the transition state for diffusion of H into the Al-terminated NiAl(100) surface, 1.5 H atoms/nm², between its most stable site up to 2.15 Å deep and that 2.15 to 4.3 Å deep by rev-vdW-DF2 => height of H above the clean surface's top atoms -2.00 Å, distance from H to the nearest Ni 1.53 Å, distance from H to the nearest Al 1.90 Å, Bader charge of H -0.56 e
transition state for H penetration into the Ru(10-11) surface, H overlayer of areal density 10.6 nm⁻² (7 atoms per cell), most weakly held atom between its optimal sites on the surface and no more than 2.15 Å beneath it, remainder left adsorbed by rev-vdW-DF2 (remark: the saddle leads to a state with another adatom moved) => height of H above the clean surface's top atoms -0.19 Å, distance from H to the nearest Ru 1.66 Å, distance from H to the nearest other H of the layer 2.12 Å, Bader charge of H -0.22 e
H in place of one Si atom 2.3 Å below the Mo/Si-terminated tetragonal MoSi2(110) surface, H sits at the side of the vacancy, whose formation is included by rev-vdW-DF2 => height of H above the clean surface's top atoms -1.43 Å, displacement of H from the lattice site 0.85 Å, distance from H to the nearest Mo 1.72 Å, distance from H to the nearest Si 1.88 Å, Bader charge of H -0.28 e, largest displacement of a host atom 0.27 Å
H_Al defect 2.4 Å below the Al(111) surface, H at the side of the vacancy, vacancy formation included by rev-vdW-DF2 => height of H above the clean surface's top atoms -1.66 Å, displacement of H from the lattice site 1.72 Å, distance from H to the nearest Al 1.83 Å, Bader charge of H -0.92 e, largest displacement of a host atom 0.21 Å